Hartree-Fock predicts that Sr4SeSI4 (space group C2/m, no. 12) (remark: doubtful: it includes the strain energy of another functional's geometry) has an energy of mixing from Sr2SI2 and Sr2SeI2 in the P-3m1 structure of 2.029 meV/atom.